First-principles data

[r²SCAN+rVV10 with HSE06 band edges] CuZn (110)/1L-α-In2Se3 (tetrahedral In down) junction (remark: this method failed a lab check: a barrier's change between two contacts, against spectra): electron barrier = 0.292 eV, hole barrier = 1.245 eV
[r²SCAN with HSE06 band edges] YPb2 deposited on 3C-SiC (001) (remark: this method failed its lab check): electron barrier = 0.45 eV, hole barrier = 1.77 eV
[r²SCAN with HSE06 band edges] La deposited on InGaAs2 (001) (remark: this method failed a lab check: a barrier's change between two contacts on one III–V crystal; this method failed a lab check: a barrier's change between two nitrides or other such compounds on Si or Ge): electron barrier = -0.40 eV, hole barrier = 0.92 eV
[HSE06] junction between (111)-oriented TiSi and (001)-oriented Si (remark: an idealized interface; the same calculation in r2SCAN failed its lab check): electron barrier = 0.52 eV, hole barrier = 0.63 eV
[r²SCAN+rVV10 with HSE06 band edges] Ru (10-11)/1L-SnS junction (remark: the sheet didn't stay whole; this method failed a lab check: a barrier's change between two contacts, against spectra): electron barrier = 0.822 eV, hole barrier = 1.316 eV
[r²SCAN with HSE06 band edges] NiSi deposited on Si (110), with C segregation (remark: this method failed its lab check): electron barrier = 0.51 eV, hole barrier = 0.61 eV
[r²SCAN with HSE06 band edges] Mo2N on ZnTe(110) (remark: this method failed its lab check): electron barrier = 1.21 eV, hole barrier = 0.75 eV
[r²SCAN+rVV10 with HSE06 band edges] film of tetragonal WSi2 (110) on rhombohedral ZnTiO3 (0001) (remark: this method failed a lab check: a barrier's change between two metals on one substrate): electron barrier = 1.49 eV, hole barrier = 3.27 eV
[r²SCAN+rVV10 with HSE06 band edges] film of cubic LaZn (100) on cubic GeTe (100) (remark: this method failed a lab check: a barrier's change between two metals on one substrate): electron barrier = 0.34 eV, hole barrier = -0.06 eV
[r²SCAN+rVV10 with HSE06 band edges] film of hexagonal La (0001) on orthorhombic Ca3SiO (110) (remark: this method failed a lab check: a barrier's change between two metals on one substrate): electron barrier = 0.30 eV, hole barrier = 0.25 eV
[r²SCAN with HSE06 band edges] SrSi on c-BN(110) (remark: this method failed its lab check): electron barrier = 1.53 eV, hole barrier = 4.26 eV
[r²SCAN+rVV10 with HSE06 band edges] In2O3 (110) (bixbyite type) with an Al (001) overlayer: electron barrier = -0.53 eV